Simulation summary

hafnium oxide (HfO₂) (space group Pca2₁), oxygen-site fluorine (FO), charge 0, spin 1/2, on the O site with 3 Hf at a mean 2.10 Å, about C1 symmetry, nucleus: O with 3 Hf at 2.03 to 2.17 Å, 2.17 Å from the atom with the most spin; DD-PBE0 on HSE06 geometries (remark: this charge is never the stable one; the electron may be partly the host's own); ¹⁷O A_iso -13.5 MHz; b(¹⁷O) in A∥ = a + 2b -5.41 MHz; nuclear quadrupole coupling constant of ¹⁷O 1.95 MHz; N↑ − N↓ in the atom's Voronoi cell 0.071 electrons
C15 Ni₂Y, r2SCAN-relaxed structure; LAK + Boltzmann transport with a constant mean free path (remark: not checked against measurements); Δρ⊥/ρ0 (orbital, averaged over three axes, Bλ = 100 T·nm) 2.7 %; Δρ⊥/ρ0 (orbital, averaged over three axes, Bλ = 1000 T·nm) 62 %; orbital contribution to the longitudinal magnetoresistance at Bλ = 100 T nm, averaged over x, y and z 0.80 %; orbital contribution to the longitudinal magnetoresistance at Bλ = 1000 T nm, averaged over x, y and z 14 %
gas-phase dissociative ionization e⁻ + Hdmpd → CH3C(CH)CH3 + CH3CCH2⁺ + 2 e⁻, parent molecule: 2,4-dimethyl-1,3-pentadiene; ωB97M-V//ωB97X-D3(BJ); thermodynamic threshold (T = 0 K) 12.06 eV
Cu atom occupying an Zr site in amorphous ZrB₂, average over sites; r2SCAN meta-GGA (remark: a learned potential made the glass); net Bader charge of Cu 0.01 e; Bader volume of Cu 13.5 Å^3; atomic magnetic moment of Cu 0.0 μ_B; first-neighbour distance of the Cu atom 2.13 angstrom